First-principles data

| Formula | Space group | measured | Theory | Result |
|---|---|---|---|---|
| Bi$_{3}$AsTe$_{6}$ | R3m | - | DFT-HSE06 | calculated smallest direct gap 0.50 eV |
| CuIn$_{5}$Se$_{4}$S$_{4}$ | C2 | - | DFT-HSE06 | calculated smallest direct gap 1.52 eV; density ρ 4.80 g/cm^3; energy relative to competing phases 13 meV atom⁻¹ |
| GdRhTe | F$\bar{4}$3m | - | DFT-HSE06 | calculated smallest direct gap 0.98 eV |
| ZnBe$_{3}$Se$_{4}$ | P$\bar{4}$3m | - | DFT-r2SCAN | calculated smallest direct gap 3.17 eV |
| LuRhO$_{3}$ perovskite | - | band gap = 2.2 eV (perovskite, approximate) | DFT-HSE06 | calculated smallest direct gap 2.81 eV; density ρ 9.82 g/cm^3; energy relative to competing phases -41 meV atom⁻¹ |
| Li2ZrCl6 | P-31m | - | DFT-HSE06 | calculated smallest direct gap 4.74 eV |
| PaTaO5 | #57 | - | DFT-HSE06 | calculated smallest direct gap 4.18 eV; calculated E$_{g}$^SOC 4.15 eV |
| InGeTe3 | P-31m | - | DFT-HSE06 | calculated smallest direct gap 1.30 eV; calculated E$_{g}$^SOC 0.77 eV |
| In$_{2}$TeSe | R3m | - | HSEsol | calculated smallest direct gap 0.82 eV; calculated E$_{g}$^SOC 0.73 eV; density ρ 5.61 g/cm^3; energy relative to competing phases 19 meV atom⁻¹ |
| BaMnS$_{2}$ | Pnma | - | DFT-r2SCAN | calculated smallest direct gap 2.07 eV |
| Ce$_{2}$ZrO$_{6}$ | P$\bar{3}$m1 | - | DFT-HSE06 | calculated smallest direct gap 3.46 eV |
| BaYAgTe$_{3}$ | Cmcm | - | DFT-HSE06 | calculated smallest direct gap 1.69 eV; calculated E$_{g}$^SOC 1.13 eV; density ρ 6.09 g/cm^3; energy relative to competing phases -26 meV atom⁻¹ |